Computed values

Task: estimate the rev-vdW-DF2 result for Co(Me-amd)2 adsorbed on Co(0001) (Me-amd: N,N'-dimethylacetamidinate).
Answer: shortest Co(adsorbate)–Co(surface) bond length 2.31 Å, d(N_ads–Co_surf), shortest 1.96 Å, d(C_ads–Co_surf), shortest 2.09 Å, length of the longest Co-N bond within the adsorbed species 1.96 Å, length of the longest C-N bond within the adsorbed species 1.47 Å and r(C–C) within the adsorbate 1.50 Å